DFT results

bare Mo(110) slab, adsorbed product of the step MoCl4* → MoCl3* + Cl* (earlier: MoCl5 dissociates at its bond to Cl), surface coverage 0.89 nm⁻² / r2SCAN on r2SCAN+rVV10 geometries (remark: the product may have lower forms) / work function with the adsorbate 4.34 eV
Ru(0001) with one fcc-bound H atom per top-layer Ru atom, reacted MeCHO (turned into C2H5O (with H from the slab, on Ru)), surface coverage 0.99 nm⁻² / r2SCAN on r2SCAN+rVV10 geometries (remark: other products may be lower) / work function with the adsorbate 4.32 eV